- Li2ZnBr4 in P-42m: DFT (r2SCAN) harmonic mean of the directional hole effective masses 1.296 mₑ
- ordered ZnSe0.375Te0.625 in P3m1: DFT (PBEsol) harmonic mean of the directional hole effective masses 0.216 mₑ, Hill shear modulus 24.69 GPa, E_VRH 64.30 GPa, c11 88.83 GPa, c12 40.06 GPa
- NaAg3ZrSe4 in P-43m: TASK harmonic mean of the directional hole effective masses 0.722 mₑ
- CsScO2 in P63/mmc: DFT (r2SCAN) harmonic mean of the directional hole effective masses 1.148 mₑ, Hill shear modulus 54.70 GPa, E_VRH 139.3 GPa, c11 223.0 GPa, c12 71.49 GPa
- BeCd3Se2Te2 in Cmm2: mTASK (remark: doubtful) harmonic mean of the directional hole effective masses 0.441 mₑ
- AuAlSe2 in C2/c: PBEsol+D3 harmonic mean of the directional hole effective masses 0.519 mₑ
- MgGeN2 in I-42d: DFT (PBEsol) harmonic mean of the directional hole effective masses 0.535 mₑ, Hill shear modulus 78.79 GPa, E_VRH 202.3 GPa, c11 244.2 GPa, c12 100.4 GPa
- MgTl2SnS4 in I-42m: DFT (r2SCAN) harmonic mean of the directional hole effective masses 0.634 mₑ